Calculated properties

Within r²SCAN molecular dynamics, one impact of a neutral 50 eV Ar atom on chlorinated monoclinic HfO2(-111), with 2.3 terminal Cl and 6.9 bridging Cl per nm² (incident along the normal, aimed at a point 0.1 Å from the middle of the widest gap between the top atoms, on a line that passes 0.14 Å from O 0.6 Å below the top and 1.89 Å from Hf 0.1 Å below the top, slab at 0 K, depths below the host's highest atom, negative above it) (remark: one trajectory, not a mean) is found to have a potential energy change at 26.9 fs of 14.13 eV, a potential energy change at 30.2 fs of 20.10 eV, a potential energy change at 62.5 fs of 22.18 eV, a potential energy change at 102.2 fs of 31.64 eV, a potential energy change at 207.8 fs of 22.58 eV and a potential energy change at 330.8 fs of 18.26 eV.